formula, case, method, remark, result
amorphous In-Ga-Zn oxide (In:Ga:Zn = 1:4:1), "In atom (neighbours O at 2.08, 2.13, 2.15, 2.25 and 2.27 Å; nearest metal Ga at 2.85 Å; 2.31 Å from the defect) at an O vacancy (charge +1; the missing O was bonded to 1 In, 2 Ga and 1 Zn; nearest metals Ga at 1.8 Å, In at 2.3 Å, Zn at 2.7 Å, Ga at 2.8 Å and Zn at 3.2 Å)", HSE06 on r²SCAN geometries, a learned potential made the glass; this form is never the stable one in HSE06, s contribution to the local spin moment in the PAW sphere 0.038 electrons; p-projected spin density integrated over the atomic PAW sphere 0.028 electrons; d-orbital spin population in the atom's PAW sphere 0.010 electrons
amorphous In-Ga-Zn-O (In:Ga:Zn = 1:1:2), "Ga atom (neighbours O at 1.82, 1.85 and 1.86 Å; nearest metal Ga at 3.04 Å; 1.89 Å from the defect) with the most spin in its sphere at an O vacancy holding one H (charge 0; as H on metal; the missing O was bonded to 2 Ga and 1 Zn; nearest metals Ga at 1.9 Å, Zn at 2.5 Å, Ga at 2.7 Å, Zn at 3.1 Å and Zn at 3.2 Å)", HSE06 on r²SCAN geometries, a learned potential made the glass; this form is never the stable one in HSE06, s contribution to the local spin moment in the PAW sphere 0.111 electrons; p-projected spin density integrated over the atomic PAW sphere 0.117 electrons; d-orbital spin population in the atom's PAW sphere 0.007 electrons
amorphous In-Ga-O with In:Ga = 1:2, "In atom (neighbours O at 2.12, 2.16, 2.16, 2.17, 2.24 and 2.29 Å; nearest metal Ga at 3.16 Å; 5.08 Å from the defect) at an O vacancy (charge +1; the missing O was bonded to 2 In and 2 Ga; nearest metals Ga at 1.7 Å, In at 2.0 Å, In at 2.4 Å, Ga at 2.5 Å and Ga at 3.4 Å)", LAK on r²SCAN geometries, a learned potential made the glass; this form is never the stable one in HSE06, s contribution to the local spin moment in the PAW sphere 0.003 electrons; p-projected spin density integrated over the atomic PAW sphere 0.002 electrons; d-orbital spin population in the atom's PAW sphere 0.001 electrons
amorphous In-Ga-Zn-O (In:Ga:Zn = 1:2:1), "Ga atom (neighbours O at 1.80, 1.82 and 1.86 Å; nearest metal Ga at 2.83 Å; 1.83 Å from the defect) at an O vacancy (charge +1; the missing O was bonded to 3 Ga; nearest metals Ga at 1.8 Å, Ga at 1.8 Å, Ga at 2.4 Å, Ga at 3.3 Å and Zn at 3.4 Å)", HSE06 on r²SCAN geometries, a learned potential made the glass; this form is never the stable one in HSE06, s contribution to the local spin moment in the PAW sphere 0.028 electrons; p-projected spin density integrated over the atomic PAW sphere 0.060 electrons; d-orbital spin population in the atom's PAW sphere 0.018 electrons
amorphous Ga-Zn-O with Ga:Zn = 2:1, "O atom (neighbours Ga at 1.90 Å (which has 4 O), Ga at 1.90 Å (4 O), Ga at 1.95 Å (3 O); 2.99 Å from the defect) at an O vacancy (charge +1; the missing O was bonded to 2 Ga and 1 Zn; nearest metals Ga at 1.5 Å, Zn at 2.3 Å, Ga at 2.4 Å, Ga at 3.0 Å and Ga at 3.1 Å)", LAK on r²SCAN geometries, a learned potential made the glass; this form is never the stable one in HSE06, s contribution to the local spin moment in the PAW sphere 0.008 electrons; p-projected spin density integrated over the atomic PAW sphere 0.053 electrons
amorphous Ga-Zn-O with Ga:Zn = 1:1, "O atom (neighbours Ga at 1.85 Å (which has 3 O), Ga at 1.89 Å (4 O), Zn at 1.93 Å (4 O); 3.13 Å from the defect) at an O vacancy (charge +1; the missing O was bonded to 2 Ga and 1 Zn; nearest metals Ga at 1.9 Å, Ga at 1.9 Å, Ga at 3.5 Å, Ga at 3.6 Å and Zn at 3.6 Å)", HSE06 on r²SCAN geometries, a learned potential made the glass; the structure isn't a minimum in HSE06; this form is never the stable one in HSE06, s contribution to the local spin moment in the PAW sphere 0.005 electrons; p-projected spin density integrated over the atomic PAW sphere 0.056 electrons
amorphous In-Ga-Zn-O (In:Ga:Zn = 1:1:4), "Zn atom (neighbours O at 1.98, 2.08, 2.09 and 2.16 Å; nearest metal Zn at 2.75 Å; 1.79 Å from the defect) at an O vacancy (charge +1; the missing O was bonded to 2 Ga and 1 Zn; nearest metals Ga at 1.6 Å, Zn at 1.8 Å, Ga at 2.0 Å, Ga at 3.3 Å and Ga at 3.4 Å)", LAK on r²SCAN geometries, a learned potential made the glass; it may ionize in a larger cell; this form is never the stable one in HSE06, s contribution to the local spin moment in the PAW sphere 0.019 electrons; p-projected spin density integrated over the atomic PAW sphere 0.017 electrons; d-orbital spin population in the atom's PAW sphere 0.016 electrons
amorphous In-Ga-Zn-O (In:Ga:Zn = 3:2:1), "In atom (neighbours O at 2.03, 2.05, 2.17, 2.21, 2.31 and 2.47 Å; nearest metal In at 3.07 Å; 4.82 Å from the defect) at an O vacancy (charge +1; the missing O was bonded to 2 In, 1 Ga and 1 Zn; nearest metals Ga at 2.0 Å, Zn at 2.5 Å, In at 2.7 Å, In at 3.1 Å and In at 3.6 Å)", r²SCAN, a learned potential made the glass; it may ionize in a larger cell; this form is never the stable one in HSE06, s contribution to the local spin moment in the PAW sphere 0.006 electrons; p-projected spin density integrated over the atomic PAW sphere 0.002 electrons; d-orbital spin population in the atom's PAW sphere 0.000 electrons
amorphous Ga2O3, "Ga atom (neighbours O at 1.84, 1.87, 1.87 and 1.89 Å; nearest metal Ga at 3.09 Å; 4.93 Å from the defect) at an O vacancy holding one H (charge 0; as H on metal; the missing O was bonded to 3 Ga; nearest metals Ga at 1.9 Å, Ga at 2.0 Å, Ga at 3.0 Å, Ga at 3.0 Å and Ga at 3.0 Å)", LAK on r²SCAN geometries, a learned potential made the glass; this form is never the stable one in HSE06, s contribution to the local spin moment in the PAW sphere 0.008 electrons; p-projected spin density integrated over the atomic PAW sphere 0.005 electrons; d-orbital spin population in the atom's PAW sphere 0.001 electrons
amorphous In-Ga-Zn-O (In:Ga:Zn = 1:3:2), "Ga atom (neighbours O at 1.79, 1.82 and 1.83 Å; nearest metal In at 2.87 Å; 2.52 Å from the defect) with the most spin in its sphere at an O vacancy holding one H (charge 0; as H on metal; the missing O was bonded to 2 Ga and 1 Zn; nearest metals Ga at 1.9 Å, Zn at 1.9 Å, Ga at 2.5 Å, Ga at 3.2 Å and In at 3.4 Å)", r²SCAN, a learned potential made the glass; this form is never the stable one in HSE06, s contribution to the local spin moment in the PAW sphere 0.055 electrons; p-projected spin density integrated over the atomic PAW sphere 0.076 electrons; d-orbital spin population in the atom's PAW sphere 0.015 electrons
amorphous InGaZnO4, "O atom (neighbours Ga at 1.85 Å (which has 4 O), Zn at 2.07 Å (4 O), In at 2.12 Å (4 O), Zn at 2.38 Å (5 O); 2.14 Å from the defect) at an O vacancy (charge +1; the missing O was bonded to 2 In, 1 Ga and 1 Zn; nearest metals In at 2.1 Å, In at 2.2 Å, Ga at 2.4 Å, Zn at 2.5 Å and In at 3.2 Å)", HSE06 on r²SCAN geometries, a learned potential made the glass; this form is never the stable one in HSE06, s contribution to the local spin moment in the PAW sphere 0.008 electrons; p-projected spin density integrated over the atomic PAW sphere 0.063 electrons
amorphous In-Ga-Zn-O (In:Ga:Zn = 4:1:1), "O atom (neighbours Ga at 1.85 Å (which has 4 O), Zn at 1.97 Å (4 O), Zn at 2.05 Å (4 O), Zn at 2.24 Å (4 O); H at 1.86 Å; 1.87 Å from the defect) at interstitial H (charge 0; as H on metal; nearest metals Zn at 1.8 Å, Zn at 2.3 Å, Zn at 2.3 Å, Ga at 2.3 Å and Ga at 2.5 Å)", HSE06 on r²SCAN geometries, a learned potential made the glass; the structure isn't a minimum in HSE06; this form is never the stable one in HSE06, s contribution to the local spin moment in the PAW sphere 0.009 electrons; p-projected spin density integrated over the atomic PAW sphere 0.166 electrons
amorphous In-Ga-Zn oxide (In:Ga:Zn = 5:1:6), "O atom (neighbours Zn at 1.97 Å (which has 4 O), In at 2.08 Å (6 O), In at 2.08 Å (5 O); 2.38 Å from the defect) at interstitial H (charge 0; as H on metal; nearest metals Zn at 1.7 Å, Zn at 1.7 Å, In at 3.0 Å, Ga at 3.3 Å and Zn at 3.7 Å)", LAK on r²SCAN geometries, a learned potential made the glass; the structure isn't a minimum in HSE06; this form is never the stable one in HSE06, s contribution to the local spin moment in the PAW sphere 0.005 electrons; p-projected spin density integrated over the atomic PAW sphere 0.113 electrons
amorphous Ga-Zn-O with Ga:Zn = 1:5, "O atom (neighbours Ga at 1.83 Å (which has 4 O), Zn at 1.91 Å (2 O), Zn at 1.95 Å (4 O); 3.79 Å from the defect) at an O vacancy holding one H (charge 0; as H on metal; the missing O was bonded to 4 Zn; nearest metals Zn at 1.7 Å, Zn at 2.1 Å, Zn at 2.2 Å, Zn at 2.7 Å and Ga at 3.2 Å)", LAK on r²SCAN geometries, a learned potential made the glass; it may ionize in a larger cell; this form is never the stable one in HSE06, s contribution to the local spin moment in the PAW sphere 0.008 electrons; p-projected spin density integrated over the atomic PAW sphere 0.031 electrons
amorphous Ga-Zn oxide (Ga:Zn = 1:2), "Ga atom (neighbours O at 1.80, 1.87, 1.88 and 1.88 Å; nearest metal Zn at 2.99 Å; 4.92 Å from the defect) at an O vacancy (charge +1; the missing O was bonded to 3 Ga; nearest metals Ga at 1.6 Å, Ga at 1.9 Å, Ga at 2.4 Å, Zn at 3.5 Å and Zn at 3.7 Å)", HSE06 on r²SCAN geometries, a learned potential made the glass; this form is never the stable one in HSE06, s contribution to the local spin moment in the PAW sphere 0.002 electrons; p-projected spin density integrated over the atomic PAW sphere 0.004 electrons; d-orbital spin population in the atom's PAW sphere 0.001 electrons
amorphous In-Zn-O with In:Zn = 1:3, "O atom (neighbours Zn at 1.94 Å (which has 3 O), Zn at 2.07 Å (4 O), In at 2.12 Å (5 O), In at 2.22 Å (6 O); 2.93 Å from the defect) at an O vacancy (charge +1; the missing O was bonded to 1 In and 3 Zn; nearest metals Zn at 1.8 Å, Zn at 2.0 Å, Zn at 2.4 Å, In at 2.6 Å and Zn at 3.1 Å)", LAK on r²SCAN geometries, a learned potential made the glass; it may ionize in a larger cell; this form is never the stable one in HSE06, s contribution to the local spin moment in the PAW sphere 0.005 electrons; p-projected spin density integrated over the atomic PAW sphere 0.036 electrons
amorphous In-Ga-Zn-O (In:Ga:Zn = 2:1:2), "O atom (neighbours Ga at 1.90 Å (which has 5 O), Ga at 1.92 Å (4 O), Zn at 2.11 Å (4 O), Zn at 2.22 Å (5 O); H at 2.15 Å; 2.15 Å from the defect) at interstitial H (charge 0; as H on metal; nearest metals Zn at 1.7 Å, Ga at 2.0 Å, In at 2.9 Å, In at 3.0 Å and Ga at 3.2 Å)", r²SCAN, a learned potential made the glass; the structure isn't a minimum in HSE06; this form is never the stable one in HSE06, s contribution to the local spin moment in the PAW sphere 0.004 electrons; p-projected spin density integrated over the atomic PAW sphere 0.119 electrons
amorphous In-Zn-O with In:Zn = 1:2, "In atom (neighbours O at 2.08, 2.08, 2.15, 2.18 and 2.23 Å; nearest metal Zn at 3.10 Å; 4.15 Å from the defect) at an O vacancy (charge +1; the missing O was bonded to 2 In and 2 Zn; nearest metals In at 1.7 Å, Zn at 2.2 Å, Zn at 2.5 Å, In at 2.6 Å and Zn at 2.9 Å)", r²SCAN, a learned potential made the glass; it may ionize in a larger cell; this form is never the stable one in HSE06, s contribution to the local spin moment in the PAW sphere 0.002 electrons; p-projected spin density integrated over the atomic PAW sphere 0.001 electrons; d-orbital spin population in the atom's PAW sphere 0.001 electrons
amorphous In-Zn oxide (In:Zn = 2:1), "In atom (neighbours O at 2.07, 2.13, 2.21 and 2.22 Å; nearest metal Zn at 3.24 Å; 2.04 Å from the defect) with the most spin in its sphere at an O vacancy (charge +1; the missing O was bonded to 4 In; nearest metals In at 2.0 Å, In at 2.3 Å, In at 2.4 Å, In at 2.8 Å and Zn at 3.7 Å)", r²SCAN, a learned potential made the glass; the structure isn't a minimum in HSE06; it may ionize in a larger cell; this form is never the stable one in HSE06, s contribution to the local spin moment in the PAW sphere 0.126 electrons; p-projected spin density integrated over the atomic PAW sphere 0.093 electrons; d-orbital spin population in the atom's PAW sphere 0.001 electrons
amorphous In-Ga oxide (In:Ga = 1:5), "Ga atom (neighbours O at 1.85, 1.85, 1.86 and 1.93 Å; nearest metal Ga at 3.05 Å; 4.61 Å from the defect) at an O vacancy (charge +1; the missing O was bonded to 1 In and 2 Ga; nearest metals Ga at 1.8 Å, Ga at 2.0 Å, In at 2.1 Å, Ga at 3.6 Å and Ga at 3.6 Å)", r²SCAN, a learned potential made the glass; this form is never the stable one in HSE06, s contribution to the local spin moment in the PAW sphere 0.003 electrons; p-projected spin density integrated over the atomic PAW sphere 0.003 electrons; d-orbital spin population in the atom's PAW sphere 0.001 electrons
amorphous In-Zn-O with In:Zn = 1:1, "In atom (neighbours O at 2.11, 2.14, 2.18, 2.23 and 2.32 Å; nearest metal Zn at 3.03 Å; 4.65 Å from the defect) at an O vacancy (charge +1; the missing O was bonded to 2 In and 1 Zn; nearest metals In at 1.9 Å, In at 2.0 Å, Zn at 2.1 Å, Zn at 3.4 Å and Zn at 3.4 Å)", r²SCAN, a learned potential made the glass; it may ionize in a larger cell; this form is never the stable one in HSE06, s contribution to the local spin moment in the PAW sphere 0.005 electrons; p-projected spin density integrated over the atomic PAW sphere 0.003 electrons; d-orbital spin population in the atom's PAW sphere 0.000 electrons
amorphous In-Ga-Zn oxide (In:Ga:Zn = 5:1:3), "O atom (neighbours Zn at 1.95 Å (which has 4 O), Zn at 2.08 Å (5 O), In at 2.20 Å (5 O), In at 2.22 Å (6 O); 2.41 Å from the defect) at interstitial H (charge 0; as H on metal; nearest metals Zn at 1.8 Å, In at 2.0 Å, In at 2.7 Å, Zn at 2.9 Å and Zn at 3.6 Å)", HSE06 on r²SCAN geometries, a learned potential made the glass; the structure isn't a minimum in HSE06; this form is never the stable one in HSE06, s contribution to the local spin moment in the PAW sphere 0.006 electrons; p-projected spin density integrated over the atomic PAW sphere 0.162 electrons
amorphous Ga-Zn-O with Ga:Zn = 5:1, "O atom (neighbours Ga at 1.85 Å (which has 4 O), Ga at 1.90 Å (4 O), Zn at 2.16 Å (4 O), Ga at 2.17 Å (4 O); 2.48 Å from the defect) at an O vacancy holding one H (charge 0; as H on metal; the missing O was bonded to 2 Ga and 1 Zn; nearest metals Ga at 1.8 Å, Zn at 2.0 Å, Ga at 2.2 Å, Ga at 2.6 Å and Ga at 2.8 Å)", r²SCAN, a learned potential made the glass; this form is never the stable one in HSE06, s contribution to the local spin moment in the PAW sphere 0.007 electrons; p-projected spin density integrated over the atomic PAW sphere 0.030 electrons
amorphous In-Ga-Zn oxide (In:Ga:Zn = 1:3:6), "Ga atom (neighbours O at 1.86, 1.88, 1.92, 1.95 and 2.07 Å; nearest metal Zn at 2.79 Å; 4.07 Å from the defect) at an O vacancy (charge +1; the missing O was bonded to 2 Ga and 1 Zn; nearest metals Ga at 1.6 Å, Ga at 1.8 Å, Zn at 2.5 Å, Ga at 3.4 Å and Zn at 3.5 Å)", r²SCAN, a learned potential made the glass; this form is never the stable one in HSE06, s contribution to the local spin moment in the PAW sphere -0.001 electrons; p-projected spin density integrated over the atomic PAW sphere -0.002 electrons; d-orbital spin population in the atom's PAW sphere 0.000 electrons